First-principles data

Q: What does PBEsol give for the band of the Si-O stretch of OH bonded to Si (one mode per cell) at the reacting site after the step O-H* + Hf(OEt)4 → O-Hf(OEt)3* + EtOH on α-cristobalite SiO2(101) with 4.9 single silanols per nm² (1.6 nm² cell) (remark: not checked against measurements; the product may have lower forms)?
A: The out-of-plane IR intensity per cell is 40 km/mol.

Task: estimate the PBEsol result for the band of the Ga-O stretch of OH bonded to Ga (one mode per cell) at the reacting site after the step O-SiH2(NEt2)* + H2O → O-SiH2(OH)* + HNEt2 (earlier: SiH2(NEt2)2 binds at O-H and loses NEt2 as HNEt2) on amorphous InGaZnO4 with 6.9 OH per nm² (1.2 nm² cell) (remark: not checked against measurements; one small patch, and a learned potential made the glass; the product may have lower forms).
Answer: out-of-plane IR intensity per cell 11 km/mol